Simulation summary

When monoclinic MoCr$_4$V$_4$ [Cm, no. 8] is calculated with PBEsol, the density of states within about 0.4 eV of the Fermi level is 0.776 states/eV per atom and the energy of mixing from V4Mo5 and V4Cr5 in the C2/m structure is 18.70 meV/atom.

When Pd6AgAlGa [Fmm2] is calculated with SCAN+rVV10, the density of states within about 0.4 eV of the Fermi level is 0.350 states/eV per atom and the energy of mixing from Pd6AgAl2 and Pd6AgGa2 in the Fmmm structure is 1.207 meV/atom.

We ran MS-B86bl on S$_{O}$ in cubic Ni$_3$CaO$_4$ [Pm-3n, no. 223] (1 out of 16) and found that its density of states within about 0.4 eV of the Fermi level is 0.312 states/eV per atom.

We ran HSE06 on Pd$_{Rh}$ in trigonal AgRh$_2$Sr$_6$ [P-31m, no. 162] (with 16.7% palladium) and found that its density of states within about 0.4 eV of the Fermi level is 0.493 states/eV per atom.

We ran vdW-DF-cx on Ni$_{Ir}$ in rhombohedral IrSr$_3$LiO$_6$ [R-3c, no. 167] (1 out of 4) and found that its density of states within about 0.4 eV of the Fermi level is 0.305 states/eV per atom, its spin polarisation near the Fermi level is -44.57 %, its net spin moment of the cell is 6.998 μB and its largest spin moment on one atom is 1.215 μB.

When Ru$_{Ta}$ (site 1 of 3) in trigonal Nb$_2$Ta$_3$C$_2$N$_3$ [P3m1, no. 156] (1 out of 12) is calculated with r²SCAN+SOC, the density of states within about 0.4 eV of the Fermi level is 0.324 states/eV per atom.

When Cl$_{Se}$ (next to 3 W) in rhombohedral WTaS$_2$Se$_2$ [R3m, no. 160] (1 out of 8) is calculated with HSE06+D3(BJ) (remark: doubtful: the average over energy may be far from the value at the Fermi level itself, and can even change the other way), the density of states within about 0.4 eV of the Fermi level is 0.238 states/eV per atom.

When Pd substituting for Au (site 2 of 2) in Ca5Au4In [P4/mmm] (1 in 16) is calculated with PBEsol, the density of states within about 0.4 eV of the Fermi level is 0.551 states/eV per atom.

We ran HSE06 on Co$_{Fe}$ (next to 6 Fe, 4 Ti and 4 Zr) in tetragonal Fe$_3$Ti$_2$Zr [P4/mmm, no. 123] (1 out of 12) and found that its density of states within about 0.4 eV of the Fermi level is 0.597 states/eV per atom, its spin polarisation near the Fermi level is -18.17 % and its largest spin moment on one atom is 2.964 μB.

We ran r2SCAN on Sn$_{Si}$ in rhombohedral Rh$_3$Zr$_2$Si [R-3m, no. 166] (1 out of 4) and found that its density of states within about 0.4 eV of the Fermi level is 0.618 states/eV per atom.

When neutral H$_{i}$ in monoclinic Ga$_2$ZnLa$_2$ [C2/m, no. 12] (30-atom supercell) is calculated with SG4, the density of states within about 0.4 eV of the Fermi level is 0.687 states/eV per atom.

When a neutral Nb-on-Zr antisite in Hf2ZrNbN4 [P4/mmm] (32-atom cell) is calculated with r2SCAN, the density of states within about 0.4 eV of the Fermi level is 0.375 states/eV per atom.

When rhombohedral Nb$_3$ZrC$_3$ [R3m, no. 160] is calculated with LDA, the density of states within about 0.4 eV of the Fermi level is 0.560 states/eV per atom.

When a neutral Mo vacancy in Mo2Ru4CuAl [R-3m] (32-atom cell) is calculated with r2SCAN, the density of states within about 0.4 eV of the Fermi level is 0.545 states/eV per atom.

When Cu2NiIn [P4/nmm] is calculated with HSE06, the density of states within about 0.4 eV of the Fermi level is 0.308 states/eV per atom.

When Bi$_{Mo}$ (next to 6 S) in monoclinic Mo$_3$NbS$_7$Se [Pm, no. 6] (1 out of 6) is calculated with r2SCAN, the density of states within about 0.4 eV of the Fermi level is 0.186 states/eV per atom.

We ran r2SCAN on In$_{Al}$ (site 1 of 2) in orthorhombic Al$_4$CuNiCo$_2$ [Amm2, no. 38] (1 out of 16) and found that its density of states within about 0.4 eV of the Fermi level is 0.473 states/eV per atom.

When tetragonal Ir$_2$CaBaN$_2$ [P-4m2, no. 115] is calculated with rev-vdW-DF2, the density of states within about 0.4 eV of the Fermi level is 0.375 states/eV per atom.

We ran HSE06 on neutral V$_{C}$ (site 3 of 3) in triclinic Sn$_3$Si$_4$C$_3$ [P1, no. 1] (30-atom supercell) and found that its density of states within about 0.4 eV of the Fermi level is 0.126 states/eV per atom.

We ran r²SCAN+rVV10 on vanadium incorporated on the Mn sublattice in tetragonal Pd$_9$Mn$_2$Y [P4/mmm, no. 123] (1 out of 4) (remark: not the ground state) and found that its density of states within about 0.4 eV of the Fermi level is 0.774 states/eV per atom, its spin polarisation near the Fermi level is 2.96 %, its net spin moment of the cell is 15.66 μB and its largest spin moment on one atom is 4.314 μB.

We ran r2SCAN on orthorhombic PtY$_2$ (001) [Pnma, no. 62] (13.1 Å slab) and found that its density of states within about 0.4 eV of the Fermi level is 0.921 states/eV per atom.

We ran HISS on In$_{Y}$ (site 1 of 2) in monoclinic Y$_6$SiS$_5$ [C2/m, no. 12] (1 out of 18) and found that its density of states within about 0.4 eV of the Fermi level is 0.282 states/eV per atom.

We ran PBEsol on Pb substituting for Bi in Ni2In2Bi [P3m1] (1 in 6) and found that its density of states within about 0.4 eV of the Fermi level is 0.489 states/eV per atom.

We ran r2SCAN on Ta5V5Si6 [Amm2] and found that its density of states within about 0.4 eV of the Fermi level is 0.635 states/eV per atom.